- CdPb4S3Se2 (space group I4mm): HSE06 cell volume per atom 26.7 Å³/atom
- Zn3Pt2Mg (space group Cmmm): r2SCAN+SOC cell volume per atom 16.1 Å³/atom
- Pd2HfSr (space group P4/mmm): LDA cell volume per atom 20.2 Å³/atom
- NiCuAg2 (space group C2/m): EAM (force field) cell volume per atom 14.7 Å³/atom